[MS-PBEl] Sr5CaZn4 (P4/mmm, #123): density of states N(E) averaged over approximately E_F ± 0.2 eV = 0.817 states/eV per atom
[HISS] ZrTi2NiSi4 (Pm, #6), vanadium-for-Zr substitution, substituted fraction x = 1/4 (remark: doubtful: the average over energy may be far from the value at the Fermi level itself, and can even change the other way): density of states N(E) averaged over approximately E_F ± 0.4 eV = 0.362 states/eV per atom
[TASK] SrWO4 (C2/c), Ni substituting for W, 1 in 4: cell spin magnetic moment = 4.011 μB, highest spin moment of any atom = 1.584 μB
[r2SCAN+SOC] (110) Ta5Cu surface (C2/m, #12), thickness t = 12.8 Å (remark: doubtful: it includes the strain energy of another functional's geometry): specific surface energy = 2.86 J/m2
[r2SCAN-L] CrB4 (Immm), N substituting for B, 1 in 24: density of states N(E) averaged over approximately E_F ± 0.4 eV = 0.143 states/eV per atom
[HSE06 hybrid DFT] LiNbO3-type zinc metatitanate, Gd-for-Ti substitution (GdTi), substituted fraction x = 1/8: calculated maximum gap around the Fermi energy = 4.171 eV, calculated energy gap between occupied and unoccupied states = 0.000 eV, cell spin magnetic moment = 6 μB, highest spin moment of any atom = 6.829 μB; vs experiment: undoped ZnTiO3 (R-3): band gap = 3.1 eV
[DFT (PBEsol)] Co5Ni3B4 (Amm2, #38): heat of formation = -0.31 eV atom⁻¹
[r2SCAN meta-GGA] Zn6Se5Te (Cm), neutral Te-on-Se antisite (site 4 of 5), 36-atom cell, from the pure elements: E_f = 0.63 eV
[HSE06+SOC] CsLiMgS2 (C2/m, #12), Br-for-S substitution (BrS) (5-fold site), substituted fraction x = 1/12 (remark: doubtful: the run may have ended in a false, metastable or unconverged electronic or spin state): calculated maximum gap around the Fermi energy = 3.630 eV
[r2SCAN meta-GGA] (100) CuInGa3 surface (P21/m, #11), thickness t = 11.9 Å: specific surface energy = 0.65 J/m2
[HSE06 hybrid DFT] Pt7Cu (Fm-3m, #225), Ni-for-Pt substitution (NiPt) (next to 12 Pt), substituted fraction x = 1/28: energy of substitution = 0.15 eV
[HSEsol] Ti3TaCu2 (P4/mmm): calculated E_g = 0.00 eV
[DFT-LDA] Nb4Pt5Sn5 (P1, #1), Zn-for-Pt substitution (ZnPt) (7-fold site), substituted fraction x = 1/10 (remark: doubtful: it includes the strain energy of another functional's geometry): energy of substitution = 3.13 eV
[r2SCAN meta-GGA] Bi2InS4Cl (C2/m), Pb substituting for Bi, 1 in 6: lattice parameter along the a axis = 12.55 angstrom, lattice parameter b = 3.901 angstrom, c = 9.012 angstrom, average nearest-neighbor distance at the 3-coordinate dopant site = 2.770 angstrom, relative variation of the volume per atom = 1.038 %
[PBEsol+SOC] GdTe2 (gadolinium ditelluride) (P4/nmm, #129): magnetization M = 2.30 μB per atom
[HSE06 hybrid DFT] KAg3CdC6N6 (P312, #149), neutral C-site vacancy (VC), 34-atom supercell, referenced to the pure elements: E_f = 3.35 eV
[HSE06 hybrid DFT] (110) Ca2Ti3O8 surface (C2/m, #12), thickness t = 10.4 Å: ionization energy = 7.03 eV
[SevenNet-l3i5 (machine-learned potential)] CrB-type nickel monoboride: heat of formation = -0.26 eV atom⁻¹; vs experiment: formation enthalpy = -46.4 kJ/mol, or -0.24 eV/atom (orthorhombic, 298 K)
[OFR2] CaPtGe (P21/c, #14), Al-for-Ge substitution (AlGe), Al doping level: 25%: density of states N(E) averaged over approximately E_F ± 0.4 eV = 0.325 states/eV per atom
[HSE06 hybrid DFT] (010) WMoSiGe3 surface (Cm, #8), thickness t = 9.8 Å: calculated E_g = 0.00 eV
[r2SCAN meta-GGA] CuAgB2S4 (I-4, #82): heat of formation = -0.37 eV atom⁻¹
[B1WC] GaAlAsSb (R3m, #160), neutral antisite As on the Sb sublattice (AsSb) (next to 1 Al and 3 Ga), 32-atom supercell: calculated maximum gap around the Fermi energy = 0.581 eV, calculated energy gap between occupied and unoccupied states = 0.581 eV
[OFR2] CaIn2PbCl6 (R3, #146), neutral interstitial In (In_i), 30-atom supercell: calculated maximum gap around the Fermi energy = 0.642 eV, calculated energy gap between occupied and unoccupied states = 0.245 eV
[HSE06 hybrid DFT] Mg15Y (P-6m2, #187), Pb-for-Mg substitution (PbMg) (site 1 of 5), substituted fraction x = 1/45: energy of substitution = -0.18 eV